InGaAl4P6 in P1 by r²SCAN (remark: doubtful) => electron effective mass 0.34 electron masses
triclinic Cs$_4$IrS$_3$O in P1 by HSE06 (remark: not the ground state; doubtful) => electron effective mass 3.14 electron masses
TiGa2F8 in C2/m by HISS+SOC (remark: doubtful) => electron effective mass 3.45 electron masses
rhombohedral CrCl3 in R-3, sheet, 1 layer by r2SCAN+rVV10 (remark: doubtful) => electron effective mass 3.21 electron masses
K2MgSnTe4 in I-42m by r²SCAN => electron effective mass 0.40 electron masses
monoclinic Sr$_2$Ag$_2$ZrS$_5$ in C2/m by optB88-vdW => electron effective mass 0.47 electron masses
monoclinic SnBiSbTe$_4$ in P2/m, 2D sheet, 2-layer slab by HISS => electron effective mass 0.11 electron masses
orthorhombic BaAg$_2$SiSe$_2$Te$_2$ in Fmm2 by PBEsol+SOC (remark: doubtful: the gap is so narrow that the bands may be inverted) => electron effective mass 0.14 electron masses
Hf2S3Se in Pm, sheet, 3 layers by GAM => electron effective mass 0.45 electron masses
KAg2VO4 in I-42m by PBEsol => electron effective mass 1.05 electron masses
GeBiSbTe4 in P2_1/m by optB88-vdW => electron effective mass 0.10 electron masses
Ba2PbNb2O8 in R-3m by PBEsol => electron effective mass 0.80 electron masses
monoclinic Mg$_2$AgGaSeS$_3$ in Cm by PBEsol => electron effective mass 0.19 electron masses
monoclinic Hf$_2$TiSnS$_8$ in C2/m, 2D sheet, 2-layer slab by r²SCAN => electron effective mass 0.43 electron masses
tetragonal BeNaAgSiSe$_4$ in I-4 by MVS => electron effective mass 0.24 electron masses
rhombohedral Cs$_3$GaF$_6$ in R-3 by optPBE-vdW => electron effective mass 0.45 electron masses
monoclinic magnesium selenide in Cm by AM05 => electron effective mass 0.20 electron masses
trigonal CaSnTeO$_6$ in P312 by r²SCAN => electron effective mass 0.43 electron masses
YbLu3O4Cl4 in Pm by r2SCAN+D3(BJ) => electron effective mass 1.32 electron masses
monoclinic CsInBr$_2$ in C2/c by PBEsol => electron effective mass 0.58 electron masses
triclinic Cs$_2$H$_2$SSe in P-1 by PBEsol => electron effective mass 0.36 electron masses
monoclinic Cu$_4$Mg$_2$SiGeSe$_3$S$_5$ in Cm by r²SCAN => electron effective mass 0.25 electron masses
monoclinic MnPdO$_4$ in C2/m, 2D sheet, 2-layer slab by HISS (remark: not the ground state) => electron effective mass 0.72 electron masses
Cs2Te3 in Immm by PBEsol => electron effective mass 0.24 electron masses
monoclinic HgZn$_2$Te$_3$ in Cc by PBEsol+D3(BJ) => electron effective mass 0.04 electron masses
tetragonal MgAg$_2$SiTe$_4$ in I-42m by PBEsol => electron effective mass 0.09 electron masses
cubic Cs$_2$KCrBr$_6$ in Fm-3m by r²SCAN => electron effective mass 1.02 electron masses
monoclinic Pb$_2$CdSeTe$_2$ in C2/m by r²SCAN (remark: doubtful) => electron effective mass 0.20 electron masses
NbV2Ga3F18 in P-1 by WC (remark: doubtful) => electron effective mass 2.78 electron masses
rhombohedral Sn$_2$HfSiO$_6$ in R3 by LDA => electron effective mass 0.99 electron masses
orthorhombic CoTeMoO$_6$ in P2$_1$2$_1$2, 2D sheet, thickness 1 layer by r2SCAN+rVV10 (remark: not the ground state; doubtful) => electron effective mass 1.76 electron masses
triclinic GeSnSiC$_3$ in P1 by HSE06 => electron effective mass 0.30 electron masses